compound & space group & system & theory & remark & result \\
\hline
P42/nmc tetragonal ZrO₂, Zn on 3.12% of cation sites, compensating O vacancies on 1.56% of O sites & - & epitaxially strained to the (111) plane of the polar phase at +2% biaxial strain, in its own lowest-energy orientation, single Zr₃₁ZnO₆₃ SQS & r2SCAN+rVV10 & the tetragonal cell is distorted, and is tetragonal only on average & theoretical density 5.920 g/cm³; effective polar phonon wavenumber 243 1/cm \\
Ta₅₀C₂₅N₂₅, amorphous phase & - & non-spin-polarized & r2SCAN & not checked against measurements; a learned potential made the glass & mass density, ρ 13.26 g/cm³; density of states at the Fermi level 0.29 states/(eV atom) \\
polar orthorhombic (Pca21) Hf₀.₅Zr₀.₅O₂ with Y on 6.25% of the cation sites and compensating vacancies on 1.56% of the O sites & - & (111) layer biaxially strained by -2%, one Hf₁₅Zr₁₅Y₂O₆₃ quasirandom cell, no configurational averaging & r2SCAN+rVV10 & - & theoretical density 8.191 g/cm³; effective polar phonon wavenumber 314 1/cm \\
HfN & Fm-3m & randomly placed C atoms on N sites, 2.9 per 100 lattice sites, or 6% of the N sites & PBEsol & - & calculated density 14.0 g/cm³; (V − V_perfect)/V_perfect at equal number of lattice sites (uncertainty ≥ 0.5 pp) 0.5 % \\
monoclinic (P21/c) ZrO2 & - & clamped to the polar phase's (011) plane at 0% biaxial strain, in its own lowest orientation & r2SCAN+rVV10 & - & theoretical density 5.619 g/cm³; effective polar phonon wavenumber 300 1/cm \\
solid Ba(C14H23)2(thf) (C14H23 has SMILES CC(C)c1cc(C(C)C)c(C(C)C)[cH-]1) & - & molecular solid, C2/c, 2 f.u. per primitive cell, assumed isostructural with the strontium analogue & rev-vdW-DF2 & - & crystal density 1.287 g/cm³; lattice constant along the unique axis 12.389 Å \\
P42/nmc tetragonal ZrO₂, Gd on 12.5% of cation sites, compensating O vacancies on 3.12% of O sites & - & epitaxially strained to the (111) plane of the polar phase at -2% biaxial strain, in its own lowest-energy orientation, single Zr₂₈Gd₄O₆₂ SQS & r2SCAN+rVV10 & the tetragonal cell is distorted, and is tetragonal only on average & theoretical density 6.399 g/cm³; effective polar phonon wavenumber 243 1/cm \\
monoclinic (P21/c) Hf0.5Zr0.5O2 with Sm on 6.25% of the cation sites and compensating vacancies on 1.56% of the O sites & - & stress-free, one quasi-random Hf15Zr15Sm2O63 cell & r2SCAN+rVV10 & - & theoretical density 7.863 g/cm³; effective polar phonon wavenumber 341 1/cm \\
monoclinic (P21/c) Hf0.5Zr0.5O2 with Sn on 6.25% of the cation sites and uncompensated vacancies on 1.56% of the O sites & - & stress-free, one quasi-random Hf15Zr15Sn2O63 cell & r2SCAN+rVV10 & - & theoretical density 7.936 g/cm³; effective polar phonon wavenumber 340 1/cm \\
amorphous solid Ru₆₀W₁₅N₂₅ & - & amorphized by a melt-quench cycle & PBEsol & a learned potential made the glass & mass density ρ 12.3 g/cm³ \\
Sb-doped wurtzite AlN with Sb on 33.3% of cation sites & - & unstressed, disorder represented by a single Al₃₂Sb₁₆N₄₈ quasirandom cell & r2SCAN+rVV10 & - & theoretical density 4.869 g/cm³ \\
zirconium disilicide & Cmcm & randomly located zirconium vacancy defects (V_Zr), Zr-site fraction 18%, overall site fraction 5.9/100 & PBEsol & - & calculated density 4.63 g/cm³; (V − V_perfect)/V_perfect at equal number of lattice sites (uncertainty ≥ 0.5 pp) -3.7 % \\
wurtzite GaN with Mg on 16.7% of the cation sites and Si on 16.7% of the cation sites & - & (0001) film at 0% biaxial strain, one quasi-random Ga32Mg8Si8N48 cell & r2SCAN+rVV10 & - & theoretical density 5.172 g/cm³; effective IR-active phonon frequency for E ⊥ c 563 1/cm; effective polar phonon frequency parallel to c 540 1/cm \\
tantalum nitride & Fm3̄m & random distribution of H on the N sublattice, N-site fraction 6%, overall site fraction 2.9/100 & PBEsol & the perfect host distorts too & calculated density 15.4 g/cm³; (V − V_perfect)/V_perfect at equal number of lattice sites (uncertainty ≥ 0.5 pp) -0.4 % \\
monoclinic HfO₂ of space group P21/c doped with Y (3.12% of cation sites) and Sc (3.12% of cation sites), compensated by vacancies on 1.56% of O sites & - & unstressed, disorder represented by a single Hf₃₀YScO₆₃ quasirandom cell & r2SCAN+rVV10 & - & theoretical density 9.794 g/cm³; effective polar phonon wavenumber 345 1/cm \\
ditantalum nitride & P3̄m1 & random distribution of H on the N sublattice, N-site fraction 36%, overall site fraction 12.1/100 & PBEsol & a cell changed shape, which a film might not allow & calculated density 15.9 g/cm³; (V − V_perfect)/V_perfect at equal number of lattice sites (uncertainty ≥ 0.5 pp) -2.1 % \\
polar orthorhombic (Pca21) ZrO2 with Sc on 12.5% of the cation sites and F on 6.25% of the anion sites & - & stress-free, one quasi-random Zr28Sc4O60F4 cell & r2SCAN+rVV10 & - & theoretical density 5.779 g/cm³; effective polar phonon wavenumber 311 1/cm \\
polar orthorhombic (Pca21) Hf0.25Zr0.75O2 & - & stress-free, one quasi-random Zr24Hf8O64 cell & r2SCAN+rVV10 & - & theoretical density 7.148 g/cm³; effective polar phonon wavenumber 309 1/cm \\
monoclinic (P21/c) ZrO2 with Sc on 6.25% of the cation sites and compensating vacancies on 1.56% of the O sites & - & clamped to the polar phase's (111) plane at 0% biaxial strain, in its own lowest orientation, one quasi-random Zr30Sc2O63 cell & r2SCAN+rVV10 & the monoclinic phase is strongly distorted & theoretical density 5.623 g/cm³; effective polar phonon wavenumber 272 1/cm \\
ZrO₂ in the tetragonal P42/nmc phase with 12.5% yttrium and 12.5% niobium substitution on the cation sublattice & - & unstressed, disorder represented by a single Zr₂₄Y₄Nb₄O₆₄ quasirandom cell & r2SCAN+rVV10 & - & theoretical density 6.012 g/cm³; effective polar phonon wavenumber 247 1/cm \\
Ga-doped wurtzite Al₀.₆₇Sc₀.₃₃N with Ga on 8.33% of cation sites & - & (0001) layer biaxially strained by +2%, one Al₂₈Sc₁₆Ga₄N₄₈ quasirandom cell, no configurational averaging & r2SCAN+rVV10 & - & theoretical density 3.576 g/cm³; effective IR-active phonon frequency for E ⊥ c 584 1/cm; effective polar phonon frequency parallel to c 443 1/cm \\
monoclinic Hf₀.₅Zr₀.₅O₂, space group P21/c, doped with samarium (18.8% of cation sites) and containing 4.69% compensating oxygen vacancies & - & unstressed, disorder represented by a single Hf₁₃Zr₁₃Sm₆O₆₁ quasirandom cell & r2SCAN+rVV10 & - & theoretical density 7.741 g/cm³; effective polar phonon wavenumber 327 1/cm \\
monoclinic HfO₂, space group P21/c, doped with beryllium (6.25% of cation sites) and containing 3.12% compensating oxygen vacancies & - & unstressed, disorder represented by a single Hf₃₀Be₂O₆₂ quasirandom cell & r2SCAN+rVV10 & - & theoretical density 9.641 g/cm³; effective polar phonon wavenumber 356 1/cm \\
rhodium & Fm3̄m & randomly located nitrogen interstitial defects (N_i), 2.9 for every 100 atomic sites of the perfect crystal & PBEsol & - & calculated density 12.5 g/cm³; (V − V_perfect)/V_perfect at equal number of lattice sites (uncertainty ≥ 0.5 pp) 1.8 % \\